Calculated properties

compound; case; method; remark; shortest Ge–X distance (X = any atom) [Å]
an extra Ge atom in amorphous sp²-bonded BN; charge 0, mean over cells' lowest sites; r2SCAN meta-GGA; "this method missed its lab check; the glass is a bond-switching model; the guest binds to a flaw of the glass in some cells"; 2.01